According to transition-state theory on r2SCAN+rVV10, the reaction [C5HF6O2]* + HfCp(NMe2)3 → NMe2* + [C5HF6O2]Hf(C5H5)(NMe2)2* (HfCp(NMe2)3 = (cyclopentadienyl)tris(dimethylamido)hafnium) at a full inhibitor layer of hexafluoroacetylacetone (enol) (bound by Hhfac → C5HO2F6* + ½ H2; 2.7 per nm²) on clean Cu(111) surface (10 Pa gas pressure, 1.48 nm² cell) (remark: not checked against measurements; from a constrained structure, not a true saddle; with estimated vibrations) has a log10 of the attempt frequency for reaction from the adsorbed state in s⁻¹ at 250 °C of 12.7 and a log10(k/s⁻¹) from the adsorbed state at 250 °C of -8.4.

At the transition-state theory on r2SCAN+rVV10 level, the reaction N-H* + Ru(EtCp)2 → N-Ru(EtCp)* + EtCpH (Ru(EtCp)2 = bis(ethylcyclopentadienyl)ruthenium) at a full inhibitor layer of pivalic acid (bound by tBuCOOH + NH2* → C5H9O2* + NH3; 3.4 per nm²) on amorphous Si$_{3}$N$_{4}$ film surface with NH$_{2}$ and NH site densities of 4.3 and 4.3 nm⁻², respectively (10 Pa gas pressure, 1.16 nm² cell) (remark: not checked against measurements; a structure isn't fully relaxed; from a constrained structure, not a true saddle; its edge-sharing tetrahedra may be unusually reactive; one patch of a glass that a learned potential made; the slab has a lower form; with estimated vibrations) shows a log10 of the attempt frequency for reaction from the adsorbed state in s⁻¹ at 250 °C of 12.9 and a log10(k/s⁻¹) from the adsorbed state at 250 °C of -80.7.

At the transition-state theory on r2SCAN+rVV10 level, the reaction [C5H4N]* + Mo(CO)6 → [C5H4N]Mo(CO)5* + CO at a full inhibitor layer of pyridine (bound by pyridine → C5H4N* + ½ H2; 4.7 per nm²), less one molecule per cell, on clean W(110) surface (10 Pa gas pressure, 1.48 nm² cell) (remark: not checked against measurements; from a constrained structure, not a true saddle; other bonds change too; the top may be a constrained point on the way into the layer; with estimated vibrations) shows a log10 of the attempt frequency for reaction from the adsorbed state in s⁻¹ at 250 °C of 10.4 and a log10(k/s⁻¹) from the adsorbed state at 250 °C of -2.3.

At the transition-state theory on r2SCAN+rVV10 level, the reaction [C5H7O2]* + MoCp2H2 → H* + [C5H7O2]MoH(C5H5)2* (MoCp2H2 = bis(cyclopentadienyl)dihydridomolybdenum) at a full inhibitor layer of acetylacetone (enol) (bound by Hacac → C5H7O2* + ½ H2; 3.4 per nm²) on clean TiN(100) surface (10 Pa gas pressure, 1.78 nm² cell) (remark: not checked against measurements; a structure isn't fully relaxed; from a constrained structure, not a true saddle; with estimated vibrations) shows a log10 of the attempt frequency for reaction from the adsorbed state in s⁻¹ at 250 °C of 12.3 and a log10(k/s⁻¹) from the adsorbed state at 250 °C of -45.7.

According to transition-state theory on r2SCAN+rVV10, the reaction [C4H9S]* + Ru(tmm)(CO)3 → [C4H9S]Ru(tmm)(CO)2* + CO (Ru(tmm)(CO)3 = tricarbonyl(trimethylenemethane)ruthenium) at a full inhibitor layer of butanethiol (bound by BuSH → C4H9S* + ½ H2; 5.9 per nm²), less one molecule per cell, on clean Mo(110) surface (10 Pa gas pressure, 1.54 nm² cell) (remark: not checked against measurements; from a constrained structure, not a true saddle; the top may be a constrained point on the way into the layer; with estimated vibrations) has a log10 of the attempt frequency for reaction from the adsorbed state in s⁻¹ at 250 °C of 11.0 and a log10(k/s⁻¹) from the adsorbed state at 250 °C of -4.5.

At the transition-state theory on r2SCAN+rVV10 level, the reaction [C2H3O2]* + Hf(NMe2)4 → NMe2* + [C2H3O2]Hf(NMe2)3 (Hf(NMe2)4 = tetrakis(dimethylamido)hafnium) at a full inhibitor layer of acetic acid (bound by AcOH + OH* → C2H3O2* + H2O; 3.4 per nm²), less one molecule per cell, on amorphous WO$_{3}$ with 4.1 × 10¹⁴ OH/cm² (model of W native oxide) (10 Pa gas pressure, 1.46 nm² cell) (remark: not checked against measurements; from a constrained structure, not a true saddle; may be too low, as electrons probably enter the slab's coarsely sampled conduction band; one patch of a glass that a learned potential made; with estimated vibrations) shows a log10 of the attempt frequency for reaction from the adsorbed state in s⁻¹ at 250 °C of 13.1 and a log10(k/s⁻¹) from the adsorbed state at 250 °C of -2.7.

At the transition-state theory on r2SCAN+rVV10 level, the reaction O-[C6H11]* + HfCl4 → O-HfCl3* + [C6H11]Cl at a full inhibitor layer of 3-hexyne (bound by hexyne + H* → C6H11*; 2.8 per nm²), less one molecule per cell, on Cu$_{2}$O(100) with a bridging OH density of 5.6 nm⁻², as a model of the native oxide on Cu (10 Pa gas pressure, 1.43 nm² cell) (remark: not checked against measurements; a higher saddle may lie on the way; a surface atom is drawn up, over an unknown barrier; an unconfirmed saddle; other bonds change too; with estimated vibrations) shows a log10 of the attempt frequency for reaction from the adsorbed state in s⁻¹ at 250 °C of 13.1 and a log10(k/s⁻¹) from the adsorbed state at 250 °C of -22.2.

According to transition-state theory on r2SCAN+rVV10, the reaction imidazole → N2C3H3* + H* (by N-H scission) on amorphous HfO$_{2}$ with 6.7 OH/nm² (10 Pa gas pressure, 1.19 nm² cell) (remark: this method missed its lab check on sticking probabilities; one patch of a glass that a learned potential made; with estimated vibrations) has a log10 of the attempt frequency for reaction from the adsorbed state in s⁻¹ at 250 °C of 12.8 and a log10(k/s⁻¹) from the adsorbed state at 250 °C of 7.8.